Simulation summary

At the r²SCAN level, RuAuBi2O6 [R3] (remark: doubtful; without LO-TO splitting) shows a highest zone-center phonon of 605 cm-1.
At the vdW-DF2 level, YSn2N3 [P-3m1] (remark: without LO-TO splitting) shows a highest zone-center phonon of 467 cm-1.
At the HSE level, Sr3AlO [Pm-3m] (remark: without LO-TO splitting) shows a highest zone-center phonon of 229 cm-1.
At the MACE-MPA-0 (machine-learned potential) level, Ta2NbWAg2 [Cmmm] (remark: without LO-TO splitting) shows a highest zone-center phonon of 171 cm-1.
According to r²SCAN, Cu2Al2S3Te [C2] (+1.5% equibiaxial strain in (100)) (remark: without LO-TO splitting) has a highest zone-center phonon of 420 cm-1.
According to r²SCAN, CrHfWN3 [P3m1] (at the lattice parameters of CrTiWN3) (remark: without LO-TO splitting) has a highest zone-center phonon of 717 cm-1.
According to HSE, hcp Ag ([0001]–[11-20] shear strain: +2.25%) (remark: without LO-TO splitting) has a highest zone-center phonon of 162 cm-1.
According to HSE, ZrTiTa4Mo6 [C2/m] (remark: without LO-TO splitting) has a highest zone-center phonon of 247 cm-1.
According to HSE, FrCs3I4 [Cmmm] (on the lattice of FrCs3Br4) (remark: without LO-TO splitting) has a highest zone-center phonon of 91 cm-1.
At the PET-OMAD-S (machine-learned potential) level, Zr2CdZn6 [P6/mmm] (remark: without LO-TO splitting) shows a highest zone-center phonon of 220 cm-1.
According to GAM, In3Ga2P2Sb3 [R3m] (remark: without LO-TO splitting) has a highest zone-center phonon of 324 cm-1.
At the GGA-PBEsol level, Sr2GeSiN4 [I-4] (remark: without LO-TO splitting) shows a highest zone-center phonon of 833 cm-1.
According to AM05, MnHfF6 [R-3] (remark: without LO-TO splitting) has a highest zone-center phonon of 647 cm-1.
According to GGA-PBEsol, RbCdGaBr6 [P312] (at the lattice parameters of RbCdInBr6) (remark: without LO-TO splitting) has a highest zone-center phonon of 192 cm-1.
According to PET-MAD-S 1.6 (machine-learned potential), BSi2P [I-42d] (remark: without LO-TO splitting) has a highest zone-center phonon of 749 cm-1.
According to r²SCAN, monoclinic In2Ge2O7 (remark: without LO-TO splitting) has a highest zone-center phonon of 1020 cm-1.